Computed values

When a neutral nickel antisite on the gold site in Ni₇Au₂ (No. 162) (27-atom supercell) is calculated with DFT-r2SCAN, the mean outward shift of the defect site's first shell of neighbours is -0.055 Å and the largest shift of a host atom is 0.098 Å.
When a neutral phosphorus antisite on the indium site (site 2 of 6) in In₆N₄PAs (No. 156) (36-atom supercell) is calculated with DFT-r2SCAN, the mean outward shift of the defect site's first shell of neighbours is -0.636 Å and the largest shift of a host atom is 0.829 Å.
When a neutral P-on-As antisite (next to 4 In) in In3Ga3P4As2 (Pmm2) (24-atom cell) is calculated with DFT-r2SCAN, the mean outward shift of the defect site's first shell of neighbours is -0.057 Å and the largest shift of a host atom is 0.059 Å.
When a neutral Ba vacancy in Ba2ScTaO6 (P4/mmm) (30-atom cell) is calculated with DFT-r2SCAN, the mean outward shift of the defect site's first shell of neighbours is 0.071 Å and the largest shift of a host atom is 0.145 Å.
We ran DFT-r2SCAN on a neutral vacant carbon site (site 3 of 3) in Zr₈C₄O (No. 115) (26-atom supercell) and found that its mean outward shift of the defect site's first shell of neighbours is 0.058 Å and its largest shift of a host atom is 0.125 Å.
When a neutral S-on-Se antisite (site 1 of 6) in HfSnSSe3 (P3m1) (36-atom cell) is calculated with r2SCAN+D3(BJ), the mean outward shift of the defect site's first shell of neighbours is -0.035 Å and the largest shift of a host atom is 0.036 Å.
When a neutral vacant scandium site in ScPdZn₄ (No. 216) (24-atom supercell) is calculated with DFT-r2SCAN, the mean outward shift of the defect site's first shell of neighbours is 0.001 Å and the largest shift of a host atom is 0.125 Å.
When a neutral vacant yttrium site in YGaF₆ (No. 225) (32-atom supercell) is calculated with DFT-r2SCAN, the mean outward shift of the defect site's first shell of neighbours is 0.013 Å and the largest shift of a host atom is 0.013 Å.
We ran r2SCAN+rVV10 on a neutral rhenium antisite on the sulfur site (site 4 of 4) in W₂VReS₈ (No. 44) (24-atom supercell) and found that its mean outward shift of the defect site's first shell of neighbours is -0.018 Å and its largest shift of a host atom is 0.093 Å.
When a neutral vacant antimony site (site 1 of 2) in AuSn₅Sb₄ (No. 139) (30-atom supercell) is calculated with DFT-r2SCAN, the mean outward shift of the defect site's first shell of neighbours is -0.156 Å and the largest shift of a host atom is 1.044 Å.
When a neutral Nb-on-Pd antisite in NbRhPtPd (I-4m2) (32-atom cell) is calculated with DFT-r2SCAN, the mean outward shift of the defect site's first shell of neighbours is 0.002 Å and the largest shift of a host atom is 0.064 Å.
We ran DFT-r2SCAN on a neutral Ni vacancy in Ni3Sb (Pm-3n) (32-atom cell) and found that its mean outward shift of the defect site's first shell of neighbours is -0.017 Å and its largest shift of a host atom is 0.123 Å.
When a neutral vacant antimony site (site 1 of 2) in ordered InP₀.₅Sb₀.₅ (No. 1) (36-atom supercell) is calculated with DFT-r2SCAN, the mean outward shift of the defect site's first shell of neighbours is -0.330 Å and the largest shift of a host atom is 0.865 Å.
When a neutral aluminum antisite on the iron site (14-fold site) in ordered Fe₅Ga₀.₅Al₂.₅ (No. 5) (32-atom supercell) is calculated with DFT-PBEsol, the mean outward shift of the defect site's first shell of neighbours is 0.017 Å and the largest shift of a host atom is 0.118 Å.
We ran DFT-r2SCAN on a neutral vacant bismuth site (12-fold site) in Ba₇Bi₃O₂ (No. 139) (24-atom supercell) and found that its mean outward shift of the defect site's first shell of neighbours is 0.026 Å and its largest shift of a host atom is 0.039 Å.
When a neutral Zr vacancy (site 1 of 2) in Hf4Zr3C7 (R-3m) (42-atom cell) is calculated with DFT-r2SCAN, the mean outward shift of the defect site's first shell of neighbours is 0.129 Å and the largest shift of a host atom is 0.131 Å.